Q: What does r2SCAN+rVV10 give for one Cl atom adsorbed on a monolayer of h-BN?
A: The shortest adatom–B bond length at the saddle point of the hop with the lowest activation energy is 2.77 Å, the hTS of the easiest hop (zero at the clean surface's outermost atom) is 2.72 Å, the Bader charge at the saddle point of the lowest-barrier hop is -0.24 e and the abs(μ_spin) on the adatom (Hirshfeld, easiest-hop saddle) is 0.70 Bohr magnetons.